First-principles data

DFT (LDA) predicts that monoclinic tantalum tungsten arsenide (TaWAs4) [Cm, monoclinic] has a mass density of 10.92 g/cm3 and a density of states at the Fermi energy of 0.42 per eV per atom. r2SCAN+rVV10 predicts that hexagonal Sr-Au compound SrAu5 [P6/mmm, hexagonal] has a mass density of 14.18 g/cm3, a decomposition energy ΔE_d (compound minus competing phases) of -36 meV per atom, a cohesion energy of 3.96 eV atom⁻¹ and a density of states at the Fermi energy of 0.33 per eV per atom. DFT-r2SCAN predicts that Cu2PdWSe4 [P-42m] has a mass density of 6.65 g/cm3, a decomposition energy ΔE_d (compound minus competing phases) of 9 meV per atom and a cohesion energy of 4.13 eV atom⁻¹. Experiment gives Li3Sb (Fm-3m) a density of 3.29 g/cm³ (β). DFT-r2SCAN gives cubic lithium antimonide (Li3Sb) [Fm-3m, cubic] a mass density of 3.38 g/cm3, a decomposition energy ΔE_d (compound minus competing phases) of 10 meV per atom and a cohesion energy of 2.55 eV atom⁻¹. r2SCAN+rVV10 predicts that orthorhombic rubidium platinum sulfide (Rb2Pt3S4) [Fmmm, orthorhombic] has a mass density of 6.68 g/cm3, a decomposition energy ΔE_d (compound minus competing phases) of 16 meV per atom and a cohesion energy of 4.42 eV atom⁻¹. In the lab, PtBe12 (I4/mmm) shows a density of 4.521 g/cm³ (X-ray density). r2SCAN+rVV10 gives tetragonal Pt-Be compound PtBe12 [I4/mmm, tetragonal] a mass density of 4.62 g/cm3, a decomposition energy ΔE_d (compound minus competing phases) of 131 meV per atom, a cohesion energy of 4.15 eV atom⁻¹ and a density of states at the Fermi energy of 0.13 per eV per atom. DFT-r2SCAN predicts that GaAl6 [R-3m] has a mass density of 3.43 g/cm3, a decomposition energy ΔE_d (compound minus competing phases) of 35 meV per atom, a cohesion energy of 3.46 eV atom⁻¹ and a density of states at the Fermi energy of 0.37 per eV per atom. DFT-r2SCAN gives hexagonal Ti3C2N [P63/mmc, hexagonal] a mass density of 5.00 g/cm3, a cohesion energy of 6.93 eV atom⁻¹ and a density of states at the Fermi energy of 0.24 per eV per atom. DFT-r2SCAN predicts that RbGeIO6 [P312] has a mass density of 4.48 g/cm3, a decomposition energy ΔE_d (compound minus competing phases) of 19 meV per atom and a cohesion energy of 3.70 eV atom⁻¹. DFT-PBEsol gives RbNaMgTiO4 [I-4] a mass density of 3.34 g/cm3. r2SCAN+rVV10 gives rhombohedral sodium yttrium bismuth telluride (NaY3Bi2Te2) [R-3m, rhombohedral] a mass density of 6.41 g/cm3, a decomposition energy ΔE_d (compound minus competing phases) of 6 meV per atom, a cohesion energy of 4.39 eV atom⁻¹ and a density of states at the Fermi energy of 0.04 per eV per atom. r2SCAN+rVV10 gives tetragonal cadmium tin antimonide (CdSnSb2) [P-4m2, tetragonal] a mass density of 5.72 g/cm3, a decomposition energy ΔE_d (compound minus competing phases) of 18 meV per atom, a cohesion energy of 2.61 eV atom⁻¹ and a density of states at the Fermi energy of 0.06 per eV per atom.